LAK on r2SCAN geometries run on amorphous In-Ga-O with In:Ga = 1:1, O atom (bonded to 3 In; 2.55 Å from the defect) at an O vacancy holding one H (charge -1; as H on metal; the missing O was bonded to 1 In and 2 Ga; nearest metals Ga at 1.6 Å, Ga at 1.6 Å, In at 2.3 Å, In at 3.4 Å and Ga at 3.6 Å) (remark: such values missed their lab check; a learned potential made the glass; metals trap two of the electrons, and in HSE06 such forms are almost never as stable as charge +1) finished: ¹⁷O NMR quadrupolar coupling parameter C_Q = 3.22 MHz
r2SCAN run on amorphous In-Ga-Zn oxide (In:Ga:Zn = 1:3:6), O atom (bonded to 2 Ga and 1 Zn; 3.56 Å from the defect) at an O vacancy (charge 0; the missing O was bonded to 1 In, 1 Ga and 2 Zn; nearest metals In at 1.6 Å, Ga at 1.9 Å, Zn at 2.1 Å, Zn at 2.1 Å and Zn at 3.5 Å) (remark: such values missed their lab check; a learned potential made the glass) finished: ¹⁷O NMR quadrupolar coupling parameter C_Q = 4.16 MHz, asymmetry parameter η of the electric field gradient tensor = 0.24
r2SCAN run on amorphous Ga-Zn-O with Ga:Zn = 1:1, O atom (bonded to 1 Ga and 2 Zn; 3.86 Å from the defect) at interstitial H (charge -1; as a hydroxyl; nearest metals Zn at 2.6 Å, Ga at 2.6 Å, Zn at 2.7 Å, Zn at 2.8 Å and Ga at 2.9 Å) (remark: such values missed their lab check; a learned potential made the glass; metals trap two of the electrons) finished: ¹⁷O NMR quadrupolar coupling parameter C_Q = 5.08 MHz, asymmetry parameter η of the electric field gradient tensor = 0.39
LAK on r2SCAN geometries run on amorphous multicomponent oxide with In, Ga and Zn cations in a mole ratio of 1:3:2, O atom (bonded to 1 Ga and 2 Zn; to 1 Ga and 3 Zn without the defect; 2.96 Å from the defect) at an O vacancy holding one H (charge +1; as H on metal; the missing O was bonded to 1 Ga and 3 Zn; nearest metals Zn at 1.9 Å, Zn at 1.9 Å, Ga at 2.4 Å, Zn at 3.0 Å and Ga at 3.4 Å) (remark: such values missed their lab check; a learned potential made the glass) finished: ¹⁷O NMR quadrupolar coupling parameter C_Q = 4.09 MHz
HSE06 on r2SCAN geometries run on non-crystalline Ga2O3, O atom (bonded to 4 Ga at 1.84 to 2.22 Å), defect-free, quenched sample 8 (remark: such values missed their lab check; a learned potential made the glass) finished: ¹⁷O NMR quadrupolar coupling parameter C_Q = -3.46 MHz
r2SCAN run on amorphous In-Ga-Zn oxide (In:Ga:Zn = 2:3:1), O atom (bonded to 2 Ga and 1 Zn; 2.64 Å from the defect) at an O vacancy holding two H (charge +2; as one H on metal and a hydroxyl; the missing O was bonded to 1 In, 2 Ga and 1 Zn; nearest metals Ga at 1.8 Å, Ga at 2.3 Å, In at 2.4 Å, Zn at 2.8 Å and Ga at 3.4 Å) (remark: such values missed their lab check; a learned potential made the glass) finished: ¹⁷O NMR quadrupolar coupling parameter C_Q = 4.76 MHz, asymmetry parameter η of the electric field gradient tensor = 0.84
r2SCAN run on amorphous multicomponent oxide with In, Ga and Zn cations in a mole ratio of 3:1:1, O atom (neighbours Ga at 1.91 Å (which has 4 O), In at 2.08 Å (4 O), In at 2.22 Å (5 O), In at 2.38 Å (6 O); 2.84 Å from the defect) at an O vacancy holding one H (charge +1; as H on metal; the missing O was bonded to 4 In; nearest metals In at 2.1 Å, In at 2.2 Å, In at 2.6 Å, In at 2.6 Å and In at 3.7 Å) (remark: such values missed their lab check; a learned potential made the glass) finished: ¹⁷O NMR quadrupolar coupling parameter C_Q = -2.74 MHz, asymmetry parameter η of the electric field gradient tensor = 0.69
HSE06 on r2SCAN geometries run on amorphous In-Ga-O with In:Ga = 3:1, O atom (bonded to 2 In and 1 Ga; 2.82 Å from the defect) at an O vacancy (charge +2; the missing O was bonded to 3 In; nearest metals In at 2.2 Å, In at 2.3 Å, In at 2.4 Å, Ga at 3.6 Å and Ga at 3.8 Å) (remark: such values missed their lab check; a learned potential made the glass; includes a lasting rearrangement of the glass) finished: ¹⁷O NMR quadrupolar coupling parameter C_Q = 6.65 MHz